First-principles data

## amorphous Ga-Zn mixed oxide with a molar Ga-to-Zn ratio of 5:1, Ga atom (neighbours O at 1.79, 1.83, 1.91 and 1.91 Å; nearest metal Ga at 2.99 Å; 2.95 Å from the defect) at interstitial H (charge 0; as H on metal; nearest metals Zn at 1.9 Å, Ga at 2.2 Å, Ga at 2.8 Å, Ga at 2.9 Å and Ga at 3.0 Å)
HSE06 on r²SCAN geometries results
remark: a learned potential made the glass; this method's Ga and In couplings were 30 to 70% too small in two measured radicals; the isotropic part lacks core polarization; this form is never the stable one in HSE06
isotropic ⁶⁹Ga hyperfine coupling: -16.9 MHz
principal ⁶⁹Ga hyperfine value (smallest in size): -16.3 MHz
principal ⁶⁹Ga hyperfine value (middle in size): -17.0 MHz
principal ⁶⁹Ga hyperfine value (largest in size): -17.4 MHz

## wurtzite gallium nitride (space group P63mc, hexagonal), N-on-Ga antisite defect, q = 0
r²SCAN results
remark: such values missed their lab check, which had only other elements
initial-state Ga 2p binding-energy shift from the perfect crystal (mean over 3 atoms 3.0 Å from the defect's centre): 0.13 eV
initial-state Ga 2p binding-energy shift from the perfect crystal (mean over 6 atoms 3.1 Å from the defect's centre): 0.37 eV
initial-state Ga 2p binding-energy shift from the perfect crystal (mean over 3 atoms 3.4 Å from the defect's centre): -0.55 eV

## amorphous InGaZnO4, H atom (neighbours Zn at 1.62 Å (which has 3 O), Ga at 1.83 Å (5 O); nearest O at 2.48 and 2.58 Å) at interstitial H (charge -1; as H on metal; nearest metals Zn at 1.6 Å, Ga at 1.8 Å, Ga at 2.7 Å, In at 3.1 Å and Ga at 3.3 Å)
LAK on r²SCAN geometries results
remark: such values missed their lab check, which had only other elements; a learned potential made the glass; usually not the lowest form at this charge
quadrupole coupling C_Q of ²H: 0.068 MHz
field-gradient asymmetry η: 0.26

## gaseous SbH2, name: antimony dihydride
binary-encounter-Bethe (BEB) theory on Hartree-Fock orbitals with an ωB97M-V threshold results
remark: not checked against measurements
total electron-impact ionization cross section at 70 eV: 5.76 Å²
total electron-impact ionization cross section at 100 eV: 5.16 Å²
total electron-impact ionization cross section at 200 eV: 3.65 Å²
total electron-impact ionization cross section at 500 eV: 1.96 Å²
total electron-impact ionization cross section at 1000 eV: 1.14 Å²